When V<sub>S</sub><sup>0</sup> (4-fold site) in a sheet of tin sesquisulfide (supercell of 30 atoms) is calculated with TPSS, the EA is 4.60 eV.
We ran PBEsol+D3 on the (010) surface of Ga3Al3Sb2PAs3 (Cm) (6.1 Å film) and found that its EA is 4.77 eV.
We ran r²SCAN on the (100) surface of In2BPAs2 (Imm2) (7.6 Å film) and found that its EA is 4.41 eV.
When a Cl<sub>4</sub>Cs<sub>2</sub>O<sub>2</sub>Os(100) slab (I4/mmm) (7.2 Å thick film) is calculated with r²SCAN+rVV10, the EA is 4.18 eV.
When a sheet of InGaS2Se (Cmc21) (2 layers) is calculated with HSEsol, the EA is 4.43 eV.
We ran MS0 on the (100) surface of LiAgSO4 (I-4) (7.6 Å film) and found that its EA is 3.55 eV.
When a Cd<sub>2</sub>Pb<sub>4</sub>S<sub>3</sub>Se<sub>3</sub>(010) slab (C2/m) (6.2 Å thick film) is calculated with HSE, the EA is 4.25 eV.
When a S<sub>2</sub>SeZn<sub>3</sub>(10-10) slab (P31m) (11.5 Å thick film) is calculated with DFT-LDA, the EA is 3.94 eV.
We ran TM on an As<sub>2</sub>BaCaCd(100) slab (Cmc2<sub>1</sub>) (6.6 Å thick film) and found that its EA is 3.22 eV.
When a Ge<sub>4</sub>NiPt<sub>5</sub>(010) slab (Amm2) (3.5 Å thick film) is calculated with r²SCAN, the EA is 4.93 eV.
We ran r²SCAN+D3(BJ) on an ordered FrBr<sub>0.8</sub>I<sub>0.2</sub>(100) slab (Immm) (5.2 Å thick film) and found that its EA is 1.21 eV.
When a (11-20)-oriented film of FGeSr (roughly 8 angstroms thick, using the ordered phase's crystallographic axes) is calculated with HSE, the EA is 2.75 eV.
We ran rVV10 on a 2D sheet of AsP (P3m1) (thickness 1 layer) (remark: doubtful) and found that its EA is 4.32 eV.
When a Pb<sub>2</sub>Se<sub>3</sub>Tl<sub>2</sub>(110) slab (C2/m) (12.4 Å thick film) is calculated with GGA-PBEsol, the EA is 3.83 eV.
We ran BLYP on a γ-copper iodide(110) slab (F-43m) (8.4 Å thick film) and found that its EA is 2.66 eV. As measured, CuI (F-43m) has an electron affinity of 3 eV.
When the (100) surface of In3Al2N2P3 (Imm2) (5.6 Å film) is calculated with r²SCAN, the EA is 4.47 eV.
We ran GGA-PBEsol on a HgS<sub>2</sub>Te<sub>3</sub>Zn<sub>4</sub>(11-20) slab (R3m) (4.1 Å thick film) and found that its EA is 3.33 eV.
We ran GGA-PBEsol on an AuClCsRb(11-20) slab (R3m) (14.4 Å thick film) and found that its EA is 1.93 eV.
When a BeSe<sub>2</sub>TeZn<sub>2</sub>(11-20) slab (P3m1) (4.0 Å thick film) is calculated with HSE, the EA is 2.76 eV.
We ran HSE on a Ba<sub>2</sub>PSbSn(100) slab (P2<sub>1</sub>/m) (7.4 Å thick film) and found that its EA is 2.29 eV.
When a GaPRb(010) slab (C2/m) (5.9 Å thick film) is calculated with rMS-RPBEl, the EA is 1.96 eV.
When V<sub>Te</sub><sup>0</sup> (site 1 of 4) in a sheet of rhenium ditelluride (supercell of 36 atoms) is calculated with HISS (remark: doubtful), the EA is 3.87 eV.
We ran GGA-PBEsol on a sheet of NiBi2F8 and found that its EA is 6.08 eV.
We ran r²SCAN+D3(BJ)-ATM+SOC on a 2D sheet of HfS<sub>2</sub>Te<sub>2</sub>Zr (Cm) (2L) and found that its EA is 4.99 eV.
When a CrKSeTe(11-20) slab (R3m) (7.9 Å thick film) is calculated with r²SCAN, the EA is 3.63 eV.
We ran GGA-PBEsol on the (010) surface of MgCd2S3 (Immm) (10.7 Å film) and found that its EA is 4.37 eV.
When a 2D sheet of platinum diselenide is calculated with r²SCAN, the EA is 4.36 eV.
We ran r²SCAN on an O<sub>4</sub>TaV(010) slab (P2<sub>1</sub>/c) (4.7 Å thick film) and found that its EA is 4.78 eV.
We ran r²SCAN on Sr<sub>Ca</sub> in a sheet of calcium hydride iodide (Sr doping level: 12.5%) and found that its EA is 2.48 eV.
We ran OFR2 on a sheet of Zr2SeTe3 and found that its EA is 4.87 eV.
We ran rev-vdW-DF2 on a Hg<sub>2</sub>MgS<sub>3</sub>(100) slab (Cmc2<sub>1</sub>) (18.4 Å thick film) and found that its EA is 4.99 eV.
When a (010) film of SiS2 (about 12 Å thick, with Se for the outermost S) is calculated with r²SCAN, the EA is 3.92 eV.